First-principles data

formula; case; functional; remark; result
1 ML H(fcc)/Ru(0001); reacted HCHO (turned into CH3O (with H from the slab, on Ru)), at a coverage of 0.99/nm²; r2SCAN on r2SCAN+rVV10 geometries; other products may be lower; work function with the adsorbate present 4.42 eV
gas-phase dissociative ionization e⁻ + iPr-fmd → (CH3)2CHNCHNC(CH3)2 + H⁺ + 2 e⁻; parent molecule: the neutral radical of the N,N'-diisopropylformamidinato ligand; ωB97M-V//ωB97X-D3(BJ); not checked against measurements; thermochemical threshold at 0 K 14.87 eV